We ran r2SCAN on BaCu$_{2}$Sn$_{2}$ (I4/mmm, tetragonal) and found that its average imaginary part of the interband relative permittivity (800–2500 nm) is 12.

We ran r²SCAN+rVV10 on Ba$_{2}$Au$_{4}$SnSb$_{3}$ (P$\bar{4}$m2, tetragonal) and found that its average imaginary part of the interband relative permittivity (800–2500 nm) is 26.

When HfCoSi$_{3}$ (Cmmm, orthorhombic) is calculated with r2SCAN, the average imaginary part of the interband relative permittivity (800–2500 nm) is 25.

When VB$_{3}$ (Amm2, orthorhombic) is calculated with r2SCAN, the average imaginary part of the interband relative permittivity (800–2500 nm) is 47.